First-principles data

- Cu-doped ZnTe (F-43m, 6.25% of Zn sites substituted, 1.1×10²¹ cm⁻³), neutral dopant repeated periodically, cell clamped at the dopant-free r2SCAN+rVV10 lattice, SO coupling ignored: LAK on r2SCAN geometries (remark: not checked against measurements; the mass is rough, as the band is strongly mixed) zone-folding-corrected Fermi velocity ratio v$_F$(doped)/v$_F$(undoped band) 0.93
- bulk GaN (P63mc) in which scandium occupies 2.78% of the gallium positions (impurity density 1.2×10²¹ cm⁻³), periodic neutral impurities, r2SCAN lattice of the undoped host, spin-orbit coupling neglected: r²SCAN (remark: not checked against measurements) zone-folding-corrected conduction-band group velocity relative to the undoped band's, at the Fermi level that one electron per dopant would give 0.99, unfolded conduction-band spectral weight at the Fermi level expected for one electron per dopant 97 %, Sc contribution to the conduction band at the energy reached by filling it with one electron per dopant 1.1 %, projected weight of the undoped conduction band on the atom to be replaced, at the level one electron per dopant would reach 1.0 %
- In2O3 (Ia-3) with Se on 3.12% of the In sites (9.5×10²⁰ cm⁻³), periodic array of neutral dopants, site beside 6 O, at the undoped r2SCAN lattice, site symmetry 1, no spin-orbit coupling: r²SCAN (remark: not checked against measurements; another form is close in energy, and other methods may prefer it) zone-folding-corrected Fermi velocity ratio v$_F$(doped)/v$_F$(undoped band) 0.94, unfolded spectral weight at the Fermi wave vector k$_F$ 90 %, selenium admixture in the band at the Fermi energy 1.4 %, host band weight on the substitution site before doping (at the Fermi surface) 1.7 %
- GaP (F-43m) with Te on 1.56% of the P sites (3.9×10²⁰ cm⁻³), periodic array of neutral dopants, at the undoped r2SCAN lattice, no spin-orbit coupling: TASK on r2SCAN geometries (remark: not checked against measurements) zone-folding-corrected Fermi velocity ratio v$_F$(doped)/v$_F$(undoped band) 0.99, unfolded spectral weight at the Fermi wave vector k$_F$ 95 %, tellurium admixture in the band at the Fermi energy 1.6 %, host band weight on the substitution site before doping (at the Fermi surface) 0.6 %